DFT results

- Ti₃N₂ in R3̄c: phonons alone in r2SCAN, at 300 K mean free path of electrons at 300 K in r2SCAN, with any correction for spin-orbit coupling 4.9 nm, phonon-limited resistivity at 300 K in r2SCAN, with any correction for spin-orbit coupling 45.33 μΩ cm
- Sc2SbTe in P63/mmc: the Boltzmann equation for a metal (on r2SCAN's electron-phonon coupling, with PBEsol's spin-orbit correction) mean free path of electrons at 300 K in r2SCAN, with any correction for spin-orbit coupling 6.1 nm, phonon-limited resistivity at 300 K 34.37 μΩ cm, resistivity at 300 K of a square wire 8 nm wide in r2SCAN, with any correction for spin-orbit coupling 41.7 μΩ cm, Drude lifetime of the electrons at 300 K in r2SCAN, with any correction for spin-orbit coupling 14.1 fs, ratio of the highest to the lowest resistivity by direction in r2SCAN, with any correction for spin-orbit coupling 2.71, phonon-limited resistivity at 300 K along the best direction in r2SCAN, with any correction for spin-orbit coupling 27.13 μΩ cm
- Zr₂Ti₂C₃ in C2/m: phonons alone in r2SCAN, at 300 K mean free path of electrons at 300 K in r2SCAN, with any correction for spin-orbit coupling 7.9 nm, phonon-limited resistivity at 300 K 23.41 μΩ cm
- Nb₃Te in Pm3̄n: the Boltzmann equation for a metal (on r2SCAN's electron-phonon coupling, with PBEsol's spin-orbit correction) mean free path of electrons at 300 K in r2SCAN, with any correction for spin-orbit coupling 4.0 nm, phonon-limited resistivity at 300 K in r2SCAN, with any correction for spin-orbit coupling 35.18 μΩ cm, resistivity at 300 K of a square wire 8 nm wide in r2SCAN, with any correction for spin-orbit coupling 53.9 μΩ cm, Drude lifetime of the electrons at 300 K in r2SCAN, with any correction for spin-orbit coupling 6.8 fs, ratio of the highest to the lowest resistivity by direction in r2SCAN, with any correction for spin-orbit coupling 1.00, phonon-limited resistivity at 300 K along the best direction in r2SCAN, with any correction for spin-orbit coupling 35.18 μΩ cm
- Ti₃GeN in Cmcm: phonons alone in r2SCAN, at 300 K mean free path of electrons at 300 K in r2SCAN, with any correction for spin-orbit coupling 5.7 nm, phonon-limited resistivity at 300 K in r2SCAN, with any correction for spin-orbit coupling 30.50 μΩ cm
- DyAlGe in Cmcm: phonons alone in r2SCAN, at 300 K mean free path of electrons at 300 K in r2SCAN, with any correction for spin-orbit coupling 12.3 nm, phonon-limited resistivity at 300 K in r2SCAN, with any correction for spin-orbit coupling 18.78 μΩ cm
- TaNbMo in Fmm2: the Boltzmann equation for a metal (on r2SCAN's electron-phonon coupling, with PBEsol's spin-orbit correction) mean free path of electrons at 300 K in r2SCAN, with any correction for spin-orbit coupling 6.8 nm, phonon-limited resistivity at 300 K in r2SCAN, with any correction for spin-orbit coupling 10.42 μΩ cm, resistivity at 300 K of a square wire 8 nm wide in r2SCAN, with any correction for spin-orbit coupling 15.2 μΩ cm, Drude lifetime of the electrons at 300 K in r2SCAN, with any correction for spin-orbit coupling 8.3 fs, ratio of the highest to the lowest resistivity by direction in r2SCAN, with any correction for spin-orbit coupling 1.40, phonon-limited resistivity at 300 K along the best direction in r2SCAN, with any correction for spin-orbit coupling 8.65 μΩ cm
- 4H-Ag: phonons alone in r2SCAN, at 300 K mean free path of electrons at 300 K in r2SCAN, with any correction for spin-orbit coupling 45.4 nm, phonon-limited resistivity at 300 K in r2SCAN, with any correction for spin-orbit coupling 1.96 μΩ cm